First-principles data

compound; functional; remark; activation energy E_a (reference: reactants adsorbed separately) [eV]
RuF(ad) + H(ad) → Ru(ad) + HF(ad) on Ru(0001); optB88-vdW//rev-vdW-DF2; "the same calculation in rev-vdW-DF2 missed its lab check; the saddle is only one stage's, and another may be higher; DFT didn't follow the whole path"; 1.60
step in which adsorbed MoBr4 and adsorbed B react to give adsorbed MoBr3 and adsorbed BBr on Mo(110); rev-vdW-DF2; "this method missed its lab check; only an estimate, as no saddle converged; a reactant or product has no intact minimum; further bonds break past the saddle"; 0.84
step in which adsorbed RhF2 and adsorbed H react to give adsorbed RhF and adsorbed HF on Rh(111); rev-vdW-DF2; "this method missed its lab check; the saddle is only one stage's, and another may be higher; DFT didn't follow the whole path"; 0.90